Simulation summary

Crystal	Theory	Remark	Thermodynamic energy threshold E_thr at 0 K [eV]
the gas-phase dissociative electron attachment e⁻ + VO2(OH) → VO(OH)⁻ + O	CCSD(T)//ωB97X-D3(BJ)	not checked against measurements; some of this molecule's thresholds have a large triples correction	4.73
gas-phase dissociative ionization e⁻ + RhCp(CO)(PMe3) → Rh(CO)(PMe3)⁺ + Cp + 2 e⁻	PBE0-D3(BJ)//ωB97X-D3(BJ)	not checked against measurements	9.72